Compound  Case  Method  Remark  a_iso(⁹¹Zr) [MHz]
m-zirconia  Co substitutional on Zr (Co_Zr), charge -2, spin 3/2, about C1 symmetry, nucleus: Zr with 7 O at 1.97 to 2.34 Å, 3.85 Å from the atom with the most spin  r²SCAN on HSE06 geometries  hardly checked against measurements for such a metal; the isotropic part is numerically unsure by about 3 MHz; the isotropic part lacks core polarization; in a test radical the isotropic part was over 25% off the all-electron value  -2.29